{"compound": "tetragonal WMoRuRh", "space_group": "P4/mmm, tetragonal", "system": "superlattice, 2/2 stacking", "method": "PET-OMat-S (machine-learned potential)", "bulk modulus [GPa]": 270}
{"compound": "orthorhombic YZrNi2Al", "space_group": "Imm2, orthorhombic", "method": "PET-OMat-S (machine-learned potential)", "bulk modulus [GPa]": 107}